Li2MgCdAs2 (space group P-4m2) by DFT-HSE06 => calculated band-gap energy 1.56 eV
ilmenite-type ZnGeO3 (space group R-3) by DFT-HSE06 => calculated band-gap energy 4.45 eV
orthorhombic palladous chloride (PdCl2) (space group Pmma, no. 51) by DFT-PBE => calculated band-gap energy 1.13 eV
tetragonal Mg2VO4 (space group I4_1/amd, no. 141) by r2SCAN+U => calculated band-gap energy 0.70 eV
K3VO4 (space group P21/m) by DFT-r2SCAN => calculated band-gap energy 4.36 eV
trigonal MgRuSe2 (space group P-3m1, no. 164) by r2SCAN+rVV10 => calculated band-gap energy 0.67 eV
rhombohedral K3TeBr (space group R-3, no. 148) by DFT-r2SCAN => calculated band-gap energy 1.92 eV
orthorhombic lithium ozonide (LiO3) (space group Imm2, no. 44) by DFT-r2SCAN => calculated band-gap energy 1.46 eV